Computed values

SrFe2Se4 (I4/m) by HSE06 -> magnetic moment per atom 0.9 Bohr magnetons per atom
tetragonal Fe3Pt4Si (I4/mmm, no. 139) by optB86b-vdW -> magnetic moment per atom 1.2 Bohr magnetons per atom
tetragonal GdPRh (I41md, no. 109) by HSE06 -> magnetic moment per atom 2.4 Bohr magnetons per atom
orthorhombic Li4N2Ni (Immm, no. 71) by PBEsol (remark: not the ground state) -> magnetic moment per atom 0.3 Bohr magnetons per atom
rhombohedral CrRbSe2 (R-3m, no. 166), up-up-down-down magnetic structure by r²SCAN -> magnetic moment per atom 0.0 Bohr magnetons per atom
tetragonal AlFeRh2 (P4/mmm, no. 123) by WC -> magnetic moment per atom 1.0 Bohr magnetons per atom
trigonal Co7Ir5 (P3m1, no. 156) by PBEsol (remark: not the ground state) -> magnetic moment per atom 1.0 Bohr magnetons per atom
hexagonal FeTe (P63/mmc, no. 194) by MGGAC -> magnetic moment per atom 1.5 Bohr magnetons per atom
V4CoSe8 (C2/m), on the lattice of Ti4CoSe8 by HSE06 -> magnetic moment per atom 0.5 Bohr magnetons per atom
trigonal Ba2FeIrO6 (P-3m1, no. 164) by PBE+U -> magnetic moment per atom 0.1 Bohr magnetons per atom
FeCo5Ge3 (P63/mcm) by EV93 -> magnetic moment per atom 0.6 Bohr magnetons per atom
orthorhombic As2Cr (Pnnm, no. 58), 90° spin spiral by HSE06 -> magnetic moment per atom 0.0 Bohr magnetons per atom
monoclinic Au3Co2Cu5Fe2 (Cm, no. 8), biaxially strained by -1.5% in the (001) plane by r²SCAN -> magnetic moment per atom 0.8 Bohr magnetons per atom
monoclinic C14H24N2NiO15P4 (C2/c, no. 15), biaxially strained by -2% in the (001) plane by r2SCAN+rVV10 -> magnetic moment per atom 0.0 Bohr magnetons per atom
trigonal Bi2MnO6 (P-31m, no. 162), same cell size and shape as MgBi2O6 by r²SCAN (remark: doubtful: the cell's symmetry or starting geometry may have kept it from a lower structure) -> magnetic moment per atom 0.3 Bohr magnetons per atom
Heusler AlCo2Nb by LDA -> magnetic moment per atom 0.4 Bohr magnetons per atom [experimental value: saturation moment per atom 0.338 μB (at 4.2 or 5 K)]